Formula, Symmetry, Method, Formation energy [eV per atom]
Nb6AuTe, Cmcm, r²SCAN, -0.12
Cs2Li8Se3S2, I4/mmm, HSE, -1.34
TlAg15Mg8Ge8Se32, P2, HSEsol, -0.55
Cs2PbW3O12, P4332, r²SCAN, -2.15